formula	symmetry	theory	result
monoclinic Co1 O12 Ru2 Sr6	C2/m, monoclinic	r²SCAN+U	mean Bader charge on strontium atoms 1.60 e; mean Bader charge on cobalt atoms 1.45 e; mean Bader charge on ruthenium atoms 2.06 e; mean Bader charge on oxygen atoms -1.26 e
cubic Ge1 Mn2 S4	Fd-3m, cubic	r²SCAN	mean Bader charge on manganese atoms 1.30 e; mean Bader charge on germanium atoms 1.38 e; mean Bader charge on sulfur atoms -1.00 e
Ba2AgCo3F12	C2/m	r²SCAN+U	mean Bader charge on silver atoms 0.80 e; mean Bader charge on barium atoms 1.75 e; mean Bader charge on cobalt atoms 1.69 e; mean Bader charge on fluorine atoms -0.78 e
AgAu3S2	R-3m	r²SCAN+rVV10	mean Bader charge on silver atoms 0.44 e; mean Bader charge on gold atoms 0.12 e; mean Bader charge on sulfur atoms -0.40 e
orthorhombic Sb1 Se4 Sr6	Cmcm, orthorhombic	r²SCAN+rVV10	mean Bader charge on strontium atoms 1.42 e; mean Bader charge on antimony atoms -2.07 e; mean Bader charge on selenium atoms -1.53 e
monoclinic Au6 Mg1 Sc1	C2/m, monoclinic	r²SCAN	mean Bader charge on scandium atoms 1.72 e; mean Bader charge on magnesium atoms 1.65 e; mean Bader charge on gold atoms -0.56 e
orthorhombic Al3 Au4 Sc2	Cmce, orthorhombic	r²SCAN	mean Bader charge on scandium atoms 1.65 e; mean Bader charge on gold atoms -2.14 e; mean Bader charge on aluminum atoms 1.75 e
hexagonal Bi3 S1 Zr5	P6_3/mcm, hexagonal	r²SCAN	mean Bader charge on zirconium atoms 1.18 e; mean Bader charge on bismuth atoms -1.45 e; mean Bader charge on sulfur atoms -1.55 e
KMgScCl6	P-31c	r²SCAN+rVV10	mean Bader charge on potassium atoms 0.88 e; mean Bader charge on magnesium atoms 1.74 e; mean Bader charge on scandium atoms 2.03 e; mean Bader charge on chlorine atoms -0.77 e
Ca6PbO8	Fm-3m	r²SCAN	mean Bader charge on calcium atoms 1.55 e; mean Bader charge on lead atoms 1.97 e; mean Bader charge on oxygen atoms -1.41 e
monoclinic C22H18Br4O4	C2/m, monoclinic	r²SCAN+rVV10	mean Bader charge on carbon atoms 0.13 e; mean Bader charge on hydrogen atoms 0.10 e; mean Bader charge on oxygen atoms -1.19 e; mean Bader charge on bromine atoms 0.00 e
monoclinic As4 Hf1 Ni2 Pd2 Zr2	Pm, monoclinic	r²SCAN	mean Bader charge on hafnium atoms 1.63 e; mean Bader charge on zirconium atoms 1.67 e; mean Bader charge on nickel atoms -0.14 e; mean Bader charge on palladium atoms -0.50 e; mean Bader charge on arsenic atoms -0.92 e